Calculated properties

formula  space group  method  site magnetic moment (max.) [μ_B]  saturation magnetization [T]  magnitude of the spin polarisation of the Fermi-level density of states [%]  energy of the lowest non-ferromagnetic order relative to the ferromagnetic state [meV per magnetic atom]  experiment
MnRuGa  I-4m2  r2SCAN  3.60  0.00  0.00  -223  MnRuGa (C1_b half-Heusler, F-43m): saturation moment per atom 0.1 μB
Al4CoFe  P4/mmm, tetragonal  r2SCAN  0.96  0.00  0.00  -16  -